At the r2SCAN level, Al4PAs3 in P-4m2 shows a volume of 22.3 Å³ per atom.
According to AM05, Rb2CdF2Cl2 in I4/mmm (at 1.5 GPa) has a volume of 23.1 Å³ per atom.
At the PBEsol level, Co2PtNiAl2 in P4mm shows a volume of 11.8 Å³ per atom.
According to PBEsol, Ba2Ta2O7 in C2/m has a volume of 19.5 Å³ per atom.
According to LDA, CoRhSi4 in I422 has a volume of 12.8 Å³ per atom.
At the r2SCAN level, Pd3In in Pm-3m (+0.8% uniaxial strain along [110]) shows a volume of 16.0 Å³ per atom.
According to SevenNet-0 (machine-learned potential), MoZnAl2 in I-4m2 has a volume of 14.7 Å³ per atom.
At the MACE-MPA-0+D3(BJ) (machine-learned potential) level, Al3As2P in Imm2 shows a volume of 21.8 Å³ per atom.
According to PBEsol, Zr2Te3SeCl4 in Cm (remark: doubtful: it relaxed to a cell whose proportions differ from the given one's by over 8%) has a volume of 27.9 Å³ per atom.
According to rVV10, CsPN2 in Fd-3m has a volume of 14.2 Å³ per atom.
At the PET-OMAD-S (machine-learned potential) level, Sc4AlGa3 in Cm (at 10 GPa) shows a volume of 17.1 Å³ per atom.
At the OFR2 level, Cs2KCuF6 double perovskite shows a volume of 17.5 Å³ per atom.
According to HSE12s, TiTaMo4 in Cmmm has a volume of 15.8 Å³ per atom.
According to PBEsol, Cu3AuAg in C2/c has a volume of 13.7 Å³ per atom.
At the r2SCAN level, Cd3ZnS3Te in Pm (-0.5% biaxial strain in the (010) plane) shows a volume of 26.0 Å³ per atom.
According to r2SCAN, Sc2InGaN4 in P2/m has a volume of 11.2 Å³ per atom.
At the HSE06 level, AuAgCl6 in R-3 (-0.5% biaxial strain in the (0001) plane) shows a volume of 25.2 Å³ per atom.
According to PET-OMat-S (machine-learned potential), Mg2ScGe in P4/mmm has a volume of 19.8 Å³ per atom.
According to rigid-ion Morse (force field), Mg3ZnO4 in P3m1 (+0.75% biaxial strain in the (0001) plane) has a volume of 12.1 Å³ per atom.
At the SCAN level, ZrRhBi in F-43m (+1% biaxial strain in the (001) plane) shows a volume of 21.8 Å³ per atom.
At the rSCAN level, GaAl3N4 in P-4m2 (-2.4% biaxial strain in the (001) plane) shows a volume of 10.4 Å³ per atom.
According to N12, LuTiGe in P4/nmm has a volume of 19.3 Å³ per atom.
According to HSE06, ZrZnCu4 in F-43m has a volume of 13.9 Å³ per atom.
According to MACE-MPA-0 (machine-learned potential), PdNi2InSb in P3m1 (at 10 GPa) has a volume of 15.6 Å³ per atom.